Relaxed structures from a DFT study of Au on Al's site in In3AlAs4 (P-43m)

They can include metastable forms and reference structures, such as a clean host or a free molecule. Learned potentials proposed many of the starting structures, and made any amorphous part.

A periodic cell (Al5As24AuIn18, charge +1, net moment 3 μB), relaxed in HSE06:
48
Lattice="-5.9727 -5.9727 5.9727 -5.9727 5.9727 5.9727 -5.9727 0 -11.9455" pbc="T T T"
As -7.398 1.431 -7.414
In -8.935 -2.961 -5.989
Al -5.969 0.005 -5.975
In -8.946 2.973 -5.953
As -4.544 1.443 -4.551
As -10.476 -4.508 -4.509
As -7.396 -1.418 -4.537
As -10.51 1.43 -4.54
In -11.957 -2.963 -2.972
In -5.974 -2.985 -2.991
In -8.952 0.003 -2.983
In -3.013 -0.02 -3.009
In -11.915 2.976 -2.971
As -10.507 -1.419 -1.424
As -4.552 -1.428 -1.431
As -13.382 1.431 -1.427
As -7.4 1.436 -1.435
As -10.51 4.549 -1.427
In -8.959 -2.982 -0.003
Al -11.945 0.005 0.005
Al -5.977 0.008 -0.005
Au -0.006 0 0.006
In -8.96 2.977 -0.003
As -13.368 -1.431 1.43
As -7.413 -1.42 1.421
As -10.518 1.436 1.432
As -4.538 1.433 1.428
As -7.411 4.547 1.424
As -1.475 -1.469 1.469
In -11.943 -2.986 2.987
In -5.96 -2.961 2.966
In -14.905 -0.022 3.003
In -8.966 0.002 2.979
In -3.008 0.012 3.004
In -6.004 2.977 2.969
As -7.439 -4.509 4.503
As -10.522 -1.419 4.534
As -13.375 1.442 4.546
As -7.41 1.43 4.538
As -4.552 -1.434 4.553
In -8.976 2.971 5.948
In -8.981 -2.965 5.983
Al -11.951 0.002 5.972
Al -5.976 0.009 5.974
As -7.398 -1.434 7.394
As -10.525 1.429 7.412
In -8.939 0.016 8.939
As -10.482 -1.457 10.483

A periodic cell (Al5As24AuIn18, charge +2, net moment 2 μB), relaxed in DD-RSH-CAM:
48
Lattice="-5.9727 -5.9727 5.9727 -5.9727 5.9727 5.9727 -5.9727 0 -11.9455" pbc="T T T"
As -7.428 1.442 -7.399
In -8.939 -3.014 -5.994
Al -6.004 -0.001 -5.979
In -8.952 3.03 -5.946
As -10.519 1.461 -4.558
As -4.58 1.451 -4.581
As -10.45 -4.607 -4.479
As -7.421 -1.435 -4.548
In -14.835 0.025 -3.071
In -3.077 -0.045 -3.07
In -11.951 -3.013 -2.981
In -8.963 0.012 -3.002
In -11.897 3.03 -2.988
In -5.967 2.984 -2.974
As -16.423 -1.36 -1.491
As -13.352 1.438 -1.452
As -10.507 -1.432 -1.448
As -4.58 -1.414 -1.433
As -7.402 1.421 -1.437
As -10.509 4.563 -1.403
In -8.963 -2.978 -0.003
Al -11.922 0.006 -0.011
Al -5.999 0.003 0.013
Au -0.006 -0.004 0.004
In -8.958 2.96 -0.003
As -13.339 -1.414 1.43
As -7.414 -1.437 1.446
As -10.512 1.423 1.436
As -4.572 1.438 1.449
As -7.408 4.566 1.403
As -1.508 -1.364 1.501
In -5.968 -3.014 2.976
In -8.954 0.01 2.999
In -11.951 2.983 2.971
In -6.016 3.03 2.98
In -14.841 -0.047 3.064
In -3.084 0.032 3.067
As -7.477 -4.606 4.483
As -10.501 -1.431 4.546
As -4.591 -1.48 4.587
As -13.343 1.454 4.576
As -7.397 1.461 4.554
In -8.962 3.031 5.938
In -8.982 -3.013 5.987
Al -11.918 0.003 5.972
Al -5.975 0.021 5.974
As -7.359 -1.479 7.357
As -10.492 1.441 7.401

A periodic cell (Al5As24AuIn18, charge +1, net moment 1 μB), relaxed in DD-RSH-CAM:
48
Lattice="-5.9727 -5.9727 5.9727 -5.9727 5.9727 5.9727 -5.9727 0 -11.9455" pbc="T T T"
As -7.434 1.453 -7.386
As -10.586 -1.478 -7.33
In -8.959 -3.04 -5.988
Al -11.943 0.047 -5.97
Al -6.005 0.009 -5.975
In -8.95 3.067 -5.965
Au -11.941 5.806 -5.973
As -13.298 -1.482 -4.615
As -7.435 -1.435 -4.559
As -10.523 1.502 -4.558
As -4.572 1.456 -4.569
As -10.474 -4.624 -4.502
In -14.784 0.018 -3.115
In -3.053 -0.028 -3.053
In -11.944 -3.035 -2.993
In -5.982 -2.972 -3
In -8.974 0.028 -3.013
In -11.931 3.069 -2.994
As -10.515 -1.428 -1.455
As -16.351 -1.312 -1.549
As -13.343 1.448 -1.463
As -4.576 -1.406 -1.437
As -7.401 1.425 -1.438
As -10.51 4.565 -1.398
In -8.96 -2.961 0.001
Al -11.927 0.018 -0.009
Al -5.989 0.011 0.017
In -8.955 2.97 0.001
As -13.338 -1.404 1.442
As -10.508 1.427 1.445
As -7.403 4.569 1.404
As -7.402 -1.434 1.463
As -4.574 1.448 1.46
As -1.565 -1.303 1.558
In -11.931 -2.97 3.004
In -5.965 -3.037 2.997
In -8.938 0.028 3.018
In -5.98 3.066 2.99
In -14.861 -0.03 3.058
In -3.127 0.034 3.119
As -7.444 -4.623 4.512
As -10.483 -1.428 4.565
As -13.346 1.459 4.573
As -7.388 1.503 4.563
In -8.958 -3.037 5.983
Al -11.912 0.016 5.98
In -8.955 3.07 5.969
As -10.474 1.451 7.397

A periodic cell (Al5As24AuIn18), relaxed in DD-RSH-CAM:
48
Lattice="-5.9727 -5.9727 5.9727 -5.9727 5.9727 5.9727 -5.9727 0 -11.9455" pbc="T T T"
As -7.514 -1.296 -10.402
As -7.467 1.45 -7.394
In -8.976 -3.082 -5.967
Al -6.031 0.001 -5.998
In -8.966 3.088 -5.975
As -13.3 -1.514 -4.615
As -7.445 -1.449 -4.57
As -10.534 1.5 -4.568
As -4.61 1.458 -4.607
As -10.426 -4.678 -4.445
In -14.785 -0.009 -3.101
In -3.093 -0.014 -3.107
In -11.922 -3.073 -2.998
In -5.987 -2.976 -3.002
In -8.987 0.022 -3.031
In -11.943 3.078 -2.998
As -10.522 -1.433 -1.465
As -4.577 -1.405 -1.453
As -13.333 1.44 -1.463
As -7.411 1.415 -1.451
As -10.506 4.557 -1.392
In -8.964 -2.959 -0.002
Al -11.925 0.005 -0.005
Al -5.999 0 0.006
In -8.96 2.957 -0.002
As -7.413 4.559 1.391
As -13.342 -1.405 1.453
As -7.401 -1.439 1.464
As -10.507 1.417 1.451
As -4.592 1.442 1.455
In -5.993 -3.073 2.995
In -11.932 -2.975 3.002
In -8.931 0.023 3.027
In -5.976 3.077 2.99
In -14.826 -0.015 3.105
In -3.137 0.007 3.098
As -7.497 -4.675 4.446
As -4.618 -1.511 4.61
As -10.479 -1.441 4.569
As -13.315 1.462 4.606
As -7.383 1.499 4.566
In -8.947 -3.078 5.956
Al -11.893 0.008 5.996
Al -5.973 0.025 5.973
In -8.946 3.09 5.971
Au -5.975 5.927 5.97
As -10.448 1.45 7.395
As -10.409 -1.303 10.407

A periodic cell (Al5As24AuIn18, charge -1, net moment 1 μB), relaxed in DD-RSH-CAM with forces of up to 0.10 eV/Å left:
48
Lattice="-5.9727 -5.9727 5.9727 -5.9727 5.9727 5.9727 -5.9727 0 -11.9455" pbc="T T T"
As -7.431 1.426 -7.417
Al -5.998 0.004 -6.003
In -8.956 3.029 -6.006
In -8.976 -3.036 -5.946
As -7.416 -1.424 -4.559
As -10.529 1.477 -4.559
As -4.584 1.454 -4.592
As -10.462 -4.597 -4.477
In -3.037 0.023 -3.053
In -11.913 -3.029 -2.994
In -5.981 -2.969 -2.987
In -14.857 -0.041 -3.038
In -8.981 0.021 -3.017
In -11.975 3.024 -2.986
As -10.527 -1.407 -1.437
As -4.545 -1.415 -1.446
As -13.368 1.423 -1.433
As -7.406 1.43 -1.45
As -10.508 4.543 -1.42
In -8.964 -2.951 -0.001
Al -11.947 0.01 0.015
Al -5.976 0.005 -0.014
In -8.959 2.975 -0.001
As -13.375 -1.415 1.444
As -7.397 -1.412 1.438
As -10.513 1.431 1.449
As -4.553 1.422 1.426
As -7.41 4.545 1.421
As -1.496 -1.386 1.498
In -11.939 -2.967 2.986
In -6.006 -3.031 2.992
In -8.939 0.022 3.016
In -3.064 -0.035 3.034
In -5.938 3.022 2.98
In -14.884 0.022 3.051
As -7.464 -4.595 4.479
As -4.591 -1.475 4.584
As -10.509 -1.417 4.559
As -13.341 1.456 4.591
As -7.387 1.477 4.556
In -8.948 -3.032 5.937
Al -11.926 0.01 6.003
Al -5.974 0.011 5.973
In -8.957 3.032 5.999
Au -5.972 5.942 5.967
As -7.356 -1.478 7.357
As -10.485 1.429 7.416
As -10.449 -1.392 10.448

A periodic cell (Al5As24AuIn18, charge -2), relaxed in DD-RSH-CAM:
48
Lattice="-5.9727 -5.9727 5.9727 -5.9727 5.9727 5.9727 -5.9727 0 -11.9455" pbc="T T T"
As -10.53 -1.426 -7.378
As -7.376 1.407 -7.435
As -10.489 4.506 -7.421
Au -11.919 -5.949 -5.953
Al -11.94 0.009 -5.964
Al -5.945 0.017 -6.002
In -8.946 2.969 -6.037
In -8.955 -2.962 -5.918
As -13.351 -1.429 -4.556
As -4.545 1.452 -4.564
As -10.469 -4.482 -4.487
As -7.362 -1.381 -4.54
As -10.518 1.457 -4.538
As -13.387 4.506 -4.515
In -11.896 -2.961 -2.974
In -5.966 -2.954 -2.962
In -14.925 -0.064 -2.967
In -8.965 0.019 -2.994
In -2.968 0.061 -2.985
In -12.014 2.968 -2.964
As -10.522 -1.37 -1.388
As -4.503 -1.423 -1.425
As -13.398 1.408 -1.381
As -7.393 1.449 -1.441
As -10.507 4.534 -1.445
In -8.953 -2.946 0.006
Al -5.943 0.02 -0.032
In -8.953 3 0.004
Al -11.964 0.021 0.051
As -13.402 -1.428 1.439
As -7.386 -1.372 1.405
As -4.505 1.41 1.395
As -10.513 1.452 1.455
As -7.399 4.532 1.458
In -11.94 -2.957 2.977
In -6.013 -2.965 2.99
In -2.98 -0.066 2.976
In -8.942 0.02 3.007
In -14.929 0.059 3.001
In -5.893 2.968 2.977
As -7.419 -4.498 4.512
As -10.541 -1.384 4.554
As -13.356 1.451 4.582
As -7.388 1.456 4.552
In -8.945 -2.97 5.921
Al -11.957 0.016 6.02
In -8.96 2.97 6.046
As -10.528 1.41 7.448

A periodic cell (Al5As24AuIn18, charge +4), relaxed in DD-RSH-CAM:
48
Lattice="-5.9727 -5.9727 5.9727 -5.9727 5.9727 5.9727 -5.9727 0 -11.9455" pbc="T T T"
As -7.412 1.42 -7.412
In -8.922 -2.988 -6.013
Al -6 -0.016 -5.973
In -8.953 2.97 -5.931
As -10.523 1.419 -4.553
As -4.577 1.437 -4.578
As -10.473 -4.6 -4.525
As -7.414 -1.435 -4.538
In -3.083 -0.068 -3.056
In -11.976 -2.998 -2.984
In -8.948 -0.003 -2.979
In -11.88 2.987 -2.983
In -5.982 2.963 -2.987
As -10.502 -1.447 -1.45
As -13.373 1.42 -1.451
As -16.468 -1.397 -1.445
As -4.59 -1.424 -1.422
As -7.399 1.423 -1.428
As -10.521 4.562 -1.416
In -8.97 -3.006 -0.013
Al -11.932 -0.012 -0.033
Al -6.01 -0.008 0.015
Au -0.019 -0.001 -0.004
In -8.968 2.955 -0.01
As -13.349 -1.427 1.403
As -7.435 -1.447 1.428
As -10.532 1.419 1.41
As -4.567 1.423 1.436
As -7.413 4.565 1.403
As -1.483 -1.412 1.452
In -5.963 -2.991 2.958
In -14.851 -0.076 3.038
In -8.982 -0.003 2.963
In -3.061 0.032 3.038
In -11.95 2.964 2.966
In -6.053 2.989 2.967
As -7.461 -4.593 4.505
As -10.525 -1.431 4.515
As -7.415 1.422 4.54
As -4.58 -1.476 4.566
As -13.361 1.438 4.552
In -8.98 2.979 5.916
In -9.017 -2.987 5.989
Al -11.938 -0.013 5.951
Al -5.984 -0.001 5.968
As -7.391 -1.475 7.366
As -10.53 1.419 7.399
In -8.907 0.033 8.889

A periodic cell (Al5As24AuIn18, charge +3, net moment 1 μB), relaxed in DD-RSH-CAM:
48
Lattice="-5.9727 -5.9727 5.9727 -5.9727 5.9727 5.9727 -5.9727 0 -11.9455" pbc="T T T"
As -7.411 1.447 -7.395
In -8.928 -2.994 -6.004
Al -11.944 0.026 -5.971
Al -5.996 0.004 -5.966
Au -11.946 5.921 -5.969
In -8.939 3.017 -5.937
As -13.329 -1.463 -4.586
As -10.517 1.466 -4.555
As -4.565 1.453 -4.565
As -10.468 -4.587 -4.515
As -7.419 -1.424 -4.54
In -14.825 0.04 -3.079
In -11.957 -3.004 -2.984
In -5.971 -2.98 -2.996
In -8.953 0.024 -2.986
In -3.062 -0.049 -3.045
In -11.891 3.03 -2.989
As -16.404 -1.345 -1.484
As -13.354 1.448 -1.454
As -10.501 -1.426 -1.446
As -4.578 -1.405 -1.418
As -7.391 1.433 -1.422
As -10.513 4.573 -1.402
In -8.961 -2.975 0
Al -11.925 0.016 -0.02
Al -5.992 0.012 0.028
In -8.956 2.971 0.002
As -13.337 -1.404 1.424
As -10.518 1.433 1.431
As -7.399 4.579 1.41
As -7.413 -1.433 1.453
As -1.518 -1.345 1.501
As -4.563 1.449 1.457
In -11.94 -2.983 2.998
In -5.949 -3.005 2.98
In -8.959 0.02 2.992
In -6.018 3.03 2.984
In -14.85 -0.054 3.052
In -3.084 0.051 3.083
As -7.447 -4.585 4.525
As -10.5 -1.421 4.542
As -4.586 -1.463 4.587
As -13.352 1.458 4.566
As -7.395 1.467 4.556
In -8.964 3.022 5.94
In -8.988 -2.995 6
Al -11.919 0.008 5.967
As -10.498 1.441 7.403

A periodic cell (Al5As24AuIn18, net moment 2 μB), relaxed in DD-RSH-CAM:
48
Lattice="-5.9727 -5.9727 5.9727 -5.9727 5.9727 5.9727 -5.9727 0 -11.9455" pbc="T T T"
As -7.395 1.416 -7.41
In -8.946 -2.992 -5.986
Al -5.966 0.001 -5.981
In -8.935 2.995 -5.997
As -7.407 -1.416 -4.552
As -4.547 1.441 -4.551
As -10.52 1.471 -4.554
As -10.492 -4.539 -4.538
In -14.857 -0.01 -3.055
In -11.948 -2.999 -2.993
In -5.982 -2.977 -2.993
In -8.972 0.018 -3.002
In -3.005 -0.007 -2.994
In -11.961 3.018 -2.993
As -16.374 -1.412 -1.514
As -10.521 -1.418 -1.435
As -4.557 -1.43 -1.432
As -13.367 1.427 -1.44
As -7.4 1.428 -1.437
As -10.509 4.545 -1.429
In -8.962 -2.968 -0.002
Al -11.948 0.01 0.004
Al -5.976 0.004 -0.003
In -8.957 2.979 -0.002
As -13.365 -1.428 1.429
As -7.402 -1.424 1.438
As -10.516 1.43 1.436
As -4.555 1.426 1.432
As -7.409 4.547 1.431
As -1.543 -1.402 1.512
In -11.939 -2.975 2.99
In -5.97 -3.001 2.995
In -14.916 -0.01 2.992
In -8.949 0.018 3.001
In -5.953 3.015 2.985
In -3.063 -0.002 3.051
As -7.435 -4.537 4.543
As -13.377 1.442 4.548
As -7.397 1.472 4.55
As -10.52 -1.41 4.552
As -4.588 -1.443 4.587
In -8.979 -2.987 5.978
Al -11.957 0.007 5.982
Al -5.975 0.031 5.973
In -8.978 3 5.991
Au -5.969 5.828 5.964
As -7.359 -1.446 7.355
As -10.521 1.419 7.411

A periodic cell (Al5As24AuIn18, charge +1, net moment 3 μB), relaxed in DD-RSH-CAM:
48
Lattice="-5.9727 -5.9727 5.9727 -5.9727 5.9727 5.9727 -5.9727 0 -11.9455" pbc="T T T"
As -7.394 1.428 -7.412
In -8.934 -2.96 -5.987
Al -5.969 0.004 -5.976
In -8.945 2.972 -5.955
As -4.549 1.441 -4.555
As -10.473 -4.507 -4.507
As -7.392 -1.414 -4.539
As -10.513 1.428 -4.542
In -11.956 -2.962 -2.972
In -5.974 -2.985 -2.99
In -8.953 0.003 -2.983
In -3.014 -0.019 -3.01
In -11.917 2.975 -2.97
As -10.509 -1.415 -1.42
As -4.554 -1.425 -1.429
As -13.38 1.427 -1.424
As -7.397 1.434 -1.433
As -10.512 4.552 -1.425
In -8.959 -2.982 -0.004
Al -11.946 0.005 0.006
Al -5.977 0.008 -0.006
Au -0.006 0 0.006
In -8.96 2.977 -0.003
As -13.366 -1.429 1.427
As -7.41 -1.416 1.417
As -10.52 1.433 1.43
As -4.539 1.429 1.425
As -7.408 4.55 1.423
As -1.477 -1.47 1.471
In -11.943 -2.986 2.987
In -5.962 -2.96 2.966
In -14.904 -0.02 3.004
In -8.966 0.002 2.979
In -3.01 0.01 3.005
In -6.002 2.977 2.969
As -7.442 -4.508 4.501
As -10.526 -1.414 4.536
As -7.407 1.428 4.54
As -4.557 -1.433 4.557
As -13.37 1.44 4.55
In -8.982 -2.964 5.982
Al -11.952 0.001 5.973
Al -5.976 0.01 5.974
In -8.977 2.97 5.95
As -7.394 -1.432 7.39
As -10.529 1.425 7.411
In -8.938 0.014 8.937
As -10.48 -1.457 10.481

A periodic cell (Al5As24AuIn18, charge -1, atomic moments summing to 0.6 μB), relaxed in r2SCAN+rVV10 with forces of up to 0.10 eV/Å left:
48
Lattice="-5.9727 -5.9727 5.9727 -5.9727 5.9727 5.9727 -5.9727 0 -11.9455" pbc="T T T"
In -8.921 -0.041 -8.962
As -7.386 1.416 -7.397
In -9.011 -2.992 -5.955
Al -5.964 -0.004 -5.975
In -8.987 2.964 -6.016
As -10.572 -4.484 -4.477
As -7.403 -1.435 -4.543
As -10.527 1.431 -4.53
As -4.54 1.433 -4.546
As -13.335 4.494 -4.474
In -5.967 -2.972 -2.969
In -8.959 0.005 -2.994
In -2.934 0.031 -2.981
In -11.962 -2.926 -2.942
In -11.995 2.919 -2.927
As -10.522 -1.379 -1.389
As -4.498 -1.43 -1.442
As -13.44 1.38 -1.381
As -7.393 1.439 -1.449
As -10.528 4.514 -1.423
In -8.963 -2.971 0.001
Al -11.98 0.007 0.046
Al -5.943 0.006 -0.046
In -8.953 2.985 0.003
As -13.424 -1.435 1.431
As -7.407 -1.371 1.382
As -10.528 1.442 1.443
As -4.478 1.384 1.373
As -7.381 4.525 1.433
In -5.988 -2.926 2.935
In -5.905 2.923 2.929
In -11.957 -2.97 2.968
In -14.983 0.014 2.982
In -8.965 0.008 2.994
As -7.366 -4.461 4.49
As -10.542 -1.409 4.538
As -4.552 -1.415 4.537
As -13.394 1.435 4.541
As -7.388 1.437 4.527
As -4.548 4.478 4.49
In -8.934 -2.978 5.922
Al -11.956 0.015 5.98
Al -5.975 0.001 5.972
In -8.915 2.99 6.004
Au -5.963 5.96 5.953
As -7.407 -1.416 7.387
As -10.523 1.436 7.402
In -8.996 -0.046 8.952
